[r²SCAN] tetragonal Co2 Ti2 Y1 [No. 139], Fe(Co), 1 in every 10 substituted: unit cell dimension a = 4.124 Å, c-axis lattice parameter = 9.846 Å, mean distance between the dopant and its 5 nearest neighbours = 2.417 Å, volume change per atom = 0.043 %
[GGA-PBEsol] trigonal Al1 C3 Ta2 Ti2 [No. 156], N(C) (site 2 of 6), N doping level: 16.7%: DOS within ~0.4 eV of EF = 0.311 states/eV per atom
[SevenNet-0 (machine-learned potential)] hexagonal Ga3 Ni1 Sn2 Y3 [No. 189]: shear modulus (VRH average) = 15.23 GPa, E_Hill = 42.27 GPa, C11 = 68.77 GPa, C12 = 57.42 GPa, C13 = 50.54 GPa, C33 = 123.1 GPa
[MVS] AlB2P2As [I-4m2], (100) surface, 3.4 Å film: theoretical min. direct gap = 1.952 eV